Simulation summary

titanium aluminum carbide Ti$_2$AlC [P6$_3$/mmc], lithium on the titanium site ($\mathrm{Li_{Ti}}$)
functional: optB86b-vdW on r2SCAN geometries
remark: not checked against measurements; a structure wasn't relaxed in its final electronic state
dissolution energy of Li with elemental bulk Li and Ti as reference states: 2.94 eV

a-InZnO (In:Zn = 1:2), O atom (bonded to 2 In and 2 Zn at 1.95 to 2.51 Å), pristine structure from quench run 6
functional: r2SCAN with semicore states
remark: such values missed their lab check; a learned potential made the glass; the sign means little, as η is near 1
¹⁷O QCC (C_Q): 2.87 MHz

slab of Ge(111) whose top-layer atoms are each capped with one H, etch step Br2(g) → Br (on a further Ge) + Br (on the site's own Ge), with the surface's Ge-Ge and Ge-Ge (the named bond) parted, and Ge-H formed (the first reaction of Br2 near the Ge-Ge back bond of (*Ge)3GeH), 1.25 nm² surface cell
functional: RPBE//r2SCAN+rVV10
remark: not checked against measurements
E$_{ads}$ of the reactant (negative if bound): 0.03 eV
E$_{rxn}$ (product minus isolated reactants): -0.03 eV

low quartz (SiO$_2$), aluminum–zirconium defect pair ($\mathrm{Al_{Si}}$–$\mathrm{Zr_{Si}}$), lowest-energy configuration for each charge state
functional: DFT (r2SCAN)
remark: not checked against measurements
Ω$_{rel}$ at q = 0: 24.4 Å^3

w-AlN, silicon–titanium defect pair ($\mathrm{Si_{Al}}$–$\mathrm{Ti_{Al}}$), charge -1, spin 3/2, about C1 symmetry, nucleus: Al with 4 N at 1.85 to 1.91 Å, 5.24 Å from the atom with the most spin
functional: PBEsol on HSE06 geometries
²⁷Al nuclear quadrupole coupling constant (NQCC): -2.96 MHz
∫(ρ↑ − ρ↓) dV over the atom's Voronoi cell: 0.018 electrons

amorphous GeS$_2$ network, one Xe atom, bottleneck of one cell, d(center–nearest atom) = 1.48 Å in the unperturbed host, guest–host d$_{min}$ = 3.29 Å for Xe···S
functional: transition-state theory on r2SCAN+rVV10
remark: not checked against measurements; a learned potential made the glass; the barrier is only a lower bound for its path; the top is approximate, as no saddle converged; uncertain by an order of magnitude or more; a real film may be far more permeable
log10 permeability coefficient (mol m⁻¹ s⁻¹ Pa⁻¹) for that cell at 25 °C, dilute gas: -34.9
log10 permeability coefficient (mol m⁻¹ s⁻¹ Pa⁻¹) for that cell at 200 °C, dilute gas: -27.3
log10 permeability coefficient (mol m⁻¹ s⁻¹ Pa⁻¹) for that cell at 400 °C, dilute gas: -23.4

initially bare Si(100), with buckled dimers (p(2×2)), then modified (added HF: 1.7 per nm²), recoil ejection of SiF from the surface, kick along the outward normal to the group SiF as a whole, which has 3 Si-Si bonds to the surface and whose Si lies 1.50 Å below the highest atom, 1.18 nm² cell at 0 K, one trajectory after a recoil of 8.453 eV
functional: r2SCAN molecular dynamics
magnetic moment summed over the atomic spheres of the SiF at 8.8 fs: 0.00 Bohr magnetons
magnetic moment summed over the atomic spheres of the SiF at 19.3 fs: 0.00 Bohr magnetons
magnetic moment summed over the atomic spheres of the SiF at 31.3 fs: 0.04 Bohr magnetons
magnetic moment summed over the atomic spheres of the SiF at 44.8 fs: 0.02 Bohr magnetons
magnetic moment summed over the atomic spheres of the SiF at 61.3 fs: 0.00 Bohr magnetons
magnetic moment summed over the atomic spheres of the SiF at 79.3 fs: 0.00 Bohr magnetons

(001)Si/Si$_2$N$_2$O structure, Si atom (bonded to 1 F at 1.57 Å, 1 O at 1.66 Å and 2 N at 1.69 to 1.74 Å; bonded to the added F; 3.4 Å into the amorphous Si2N2O from the interface) at a Si dangling bond (backed by two N and one O) with added F (charge 0; 3.2 Å into the amorphous Si2N2O from the interface) in a stack
functional: PBEsol ΔSCF on HSE06 geometries
remark: atoms' shifts narrowly missed their lab check; one small model of the interface; the frozen core made Si's shifts 12% too large in test molecules; includes this model's interface dipole
BE(Si 2p) − mean BE(Si 2p inside defect-free Si): 3.26 eV
initial-state component of the Si 2p binding-energy shift, referenced to the average peak position inside the pristine silicon: 1.53 eV
Si 2p final-state shift, referenced to the mean peak position in the interior of the pristine Si: 1.73 eV

W [Pm$\bar{3}$n], $\mathrm{Zn_{i}}$ diffusion
functional: DFT (r2SCAN)
net Bader charge of the Zn atom in the transition state: -0.52 e
transition-state zinc magnetic moment: 0 Bohr magnetons
transition-state relaxation volume: 18.0 Å^3
closest Zn-W contact in the saddle-point configuration: 2.17 Å

reaction Ir(C2H4)2(acac)* → Ir(C2H4)(acac)* + C2H4* on Ir(211) precovered with 7.7 NH per nm², 1.82 nm² cell, acac: acetylacetonate
functional: optB88-vdW//rev-vdW-DF2
remark: the same calculation in rev-vdW-DF2 missed its lab check on clean surfaces' barriers; the barrier may be far too high, as the path may not begin at the reactant's lowest pose; any barrier to entering the layer is left out
apparent activation barrier, referenced to the gas-phase reactant: -1.03 eV

ordered Mg$_{0.75}$Cd$_{0.25}$Te [P$\bar{4}$3m], hafnium on the cadmium site ($\mathrm{Hf_{Cd}}$), ordered alloy
functional: r2SCAN+rVV10 with HSE06 band edges
remark: spin-orbit coupling matters here, and is left out; less sure for a partly filled d or f shell; the host's gap may be too narrow
E(2+/+) - E$_{VBM}$: 1.48 eV
E$_{CBM}$ - E(2+/+): 1.27 eV
E(+/0) - E$_{VBM}$: 2.29 eV
E$_{CBM}$ - E(+/0): 0.46 eV

nickel silicide NiSi$_2$ [Fm$\bar{3}$m], $\mathrm{H_{i}}$ diffusion, excl. tunneling effects
functional: RPBE + harmonic transition-state theory on rescaled r2SCAN geometries and vibrations
remark: not checked against measurements; most of the impurity would be trapped at vacancies, so a measured diffusivity would be lower; reaching this path from the most stable site may cost more
log₁₀ D (D in m²/s) at 100 °C: -7.7
log₁₀ D (D in m²/s) at 400 °C: -7.6
log₁₀ D (D in m²/s) at 800 °C: -7.5
activation energy for diffusion from the Arrhenius slope at 400 °C: 0.02 eV
common logarithm of the diffusion frequency factor D₀ in m²/s at 400 °C: -7.4